Compound  System  Theory  Remark  Bader net atomic charge of the reacting Ru at the saddle point [e]  Bader net atomic charge of the reacting Mo at the saddle point [e]  Bader net atomic charge of the reacting O at the saddle point [e]
clean (0001) facet of Ru  reaction MoO2Cl2 → MoOCl2* + O* at a full inhibitor layer of acetylacetone (enol) (bound by Hacac → C5H7O2* + ½ H2; 2.5 per nm²), 1.57 nm² periodic slab model  r2SCAN+rVV10  the inhibitors move aside, over an unknown barrier  0.16  1.66  -0.93